{"formula": "LaZrAl8", "sg": "C2/m, monoclinic", "xc": "DFT-LDA", "density of states N(E) averaged over approximately E_F ± 0.2 eV [states/eV per atom]": 0.550}